## Bi₄Ti₃O₁₂ (711) surface in Cc
r2SCAN results
remark: with the H2O split
adsorption energy of H2O on a metal or metalloid ion: -1.79 eV
adsorption energy of H2O on a metal or metalloid ion less that of NH3: -0.51 eV

## double perovskite Ca₂ScOsO₆ (112) surface, on: cation
r2SCAN results
remark: with the H2O split
adsorption energy of H2O on a metal or metalloid ion: -2.46 eV
adsorption energy of CO on a metal or metalloid ion less that of H2O: 0.84 eV

## CaVO₂ (101̄4) surface in R3̄m, on: cation
r2SCAN+U results
remark: with the H2O split
adsorption energy of H2O on a metal or metalloid ion: -1.04 eV
adsorption energy of CO on a metal or metalloid ion less that of H2O: -0.12 eV

## LuRhO₃ (112̄0) surface in R3c, on: cation
r2SCAN results
remark: with the H2O split
adsorption energy of H2O on a metal or metalloid ion: -1.56 eV
adsorption energy of H2O on a metal or metalloid ion less that of NH3: 0.18 eV

## Ti7SnO16 in P21/m, (021) surface, on: cation
r2SCAN results
adsorption energy of H2O on a metal or metalloid ion: -1.06 eV
adsorption energy of NH3 on a metal or metalloid ion: -1.48 eV
adsorption energy of H2O on a metal or metalloid ion less that of NH3: 0.42 eV

## PbTcO₃ (021) surface in C2/c
r2SCAN results
adsorption energy of H2O on a metal or metalloid ion: -1.01 eV

## PtTi₁₁O₂₄ (001) surface in Cm, on: cation
r2SCAN results
remark: with the H2O split
adsorption energy of H2O on a metal or metalloid ion: -1.72 eV
adsorption energy of H2O on a metal or metalloid ion less that of NH3: 0.48 eV

## CuVMoTeO₈ (101̄) surface in P1̄, on: cation
r2SCAN results
adsorption energy of H2O on a metal or metalloid ion: -0.69 eV
adsorption energy of NH3 on a metal or metalloid ion: -1.17 eV
adsorption energy of H2O on a metal or metalloid ion less that of NH3: 0.49 eV